TaSn2S4Se2 (space group Cm) by LDA → DOS within ~0.2 eV of EF 0.237 states/eV per atom
Pd4CuIn (space group C2/m), (010)-oriented surface, 7.6 Å thick film by PBEsol (remark: doubtful) → DOS within ~0.2 eV of EF 0.638 states/eV per atom
TiSiSb (space group P4/nmm), (100) surface, 9.0 Å film by HSE06 (remark: doubtful: the k-mesh, or the interpolation on it, may be too coarse) → DOS within ~0.2 eV of EF 0.531 states/eV per atom
RuCo2CuAl4 (space group I4/mmm) by HSE06 → DOS within ~0.2 eV of EF 0.176 states/eV per atom
MgTa4Rh5 (space group P4/mmm), (110)-oriented surface, 8.2 Å thick film by r²SCAN → DOS within ~0.2 eV of EF 0.925 states/eV per atom
Ag6Al (space group I4/mmm), (001)-oriented surface, 13.5 Å thick film by HSE06 → DOS within ~0.2 eV of EF 0.167 states/eV per atom
NpAu2Si2 (space group I4/mmm), (100) surface, 4.2 Å film by PBEsol → DOS within ~0.2 eV of EF 1.530 states/eV per atom, spin polarisation near the Fermi level 79.45 %, largest local magnetic moment (spin contribution) 3.855 Bohr magnetons
TiNiCu2, (001) slab, t_film ≈ 10 Å, surface ∥ parent {001}_tet, Co replacing the outermost Cu by HSE06 → DOS within ~0.2 eV of EF 0.435 states/eV per atom
Ni4ZnAl3 (space group P4/mmm) by HSE06 → DOS within ~0.2 eV of EF 0.310 states/eV per atom
BaMnP (space group P4/nmm), (100)-oriented surface, 7.5 Å thick film by HSE06 → DOS within ~0.2 eV of EF 0.344 states/eV per atom, spin polarisation near the Fermi level -39.26 %, largest local magnetic moment (spin contribution) 3.308 Bohr magnetons
CoPt5 (space group P-62m), (10-10)-oriented surface, 16.4 Å thick film by HSE06 → DOS within ~0.2 eV of EF 0.481 states/eV per atom, spin polarisation near the Fermi level -50.02 %, largest local magnetic moment (spin contribution) 2.572 Bohr magnetons
LaIrZn (space group P-6m2), (11-20)-oriented surface, 4.3 Å thick film by PBEsol (remark: doubtful) → DOS within ~0.2 eV of EF 0.366 states/eV per atom